When an In atom (with a share of the trapped electrons; neighbours O at 2.12, 2.13, 2.14 and 2.19 Å; nearest metal In at 3.02 Å; 1.69 Å from the defect) at an O vacancy (charge 0; the missing O was bonded to 4 In; nearest metals In at 1.7 Å, In at 1.9 Å, In at 2.1 Å, In at 2.6 Å and Zn at 3.2 Å) in a-InGaZnO (In:Ga:Zn = 5:1:3) is calculated with r2SCAN (remark: not checked against measurements; a learned potential made the glass; it may ionize in a larger cell; with the core hole its sign may differ), the initial-state In 1s core-level binding energy shift relative to the In average in the defect-free film is 0.22 eV and the initial-state contribution to the In 1s binding energy shift, referenced to the same atom with no defect present is 0.18 eV. We ran binary-encounter-Bethe (BEB) theory on Hartree-Fock orbitals with an ωB97M-V threshold on gaseous SiHClBr2 (name: dibromochlorosilane) (remark: not checked against measurements) and found that its Maxwell-averaged electron ionisation rate coefficient ⟨σv⟩ at T_e = 2 eV is 2.5e-16 m³/s, its Maxwell-averaged electron ionisation rate coefficient ⟨σv⟩ at T_e = 3 eV is 2.5e-15 m³/s, its Maxwell-averaged electron ionisation rate coefficient ⟨σv⟩ at T_e = 5 eV is 1.8e-14 m³/s and its Maxwell-averaged electron ionisation rate coefficient ⟨σv⟩ at T_e = 10 eV is 9.7e-14 m³/s. We ran r2SCAN+rVV10 on Mo(CO)6 adsorbed on a full inhibitor layer of acetic acid (bound by AcOH → C2H3O2* + ½ H2; 7.4 per nm²), less one molecule per cell, on clean W(110) surface (1.48 nm² cell) (remark: not checked against measurements) and found that its E_ads of the molecule (negative = bound) is -0.37 eV. We ran r2SCAN on an O-O dimer formed by self-trapped holes (peroxide, defect charge +2) in a-InGaZnO4 at a reduced mass density of 4.75 g/cm³ (charge +2, as a peroxide ion, with O bonded to Zn at 1.94 Å, In at 2.04 Å, and O bonded to Ga at 1.91 Å, In at 2.23 Å, In at 2.55 Å) (remark: a learned potential made the glass; the holes would rather be in the valence band) and found that its O–O bond distance is 1.493 angstrom, its wavenumber of the highest harmonic normal mode of the defect in a frozen host is 852 cm⁻¹ and its mean QTAIM charge of those O atoms is -0.70 e.